With r2SCAN+rVV10, we obtain for SiH2I2 adsorbed on Ru(0001), with a full layer of H in fcc hollows (coverage 0.99 per nm², intact) a min. nonbonded d(I···Ru), I in adsorbate, Ru in surface of 4.11 Å, a largest Δr(Si–H) upon adsorption of 0.004 Å and a largest Δr(I–Si) upon adsorption of 0.004 Å.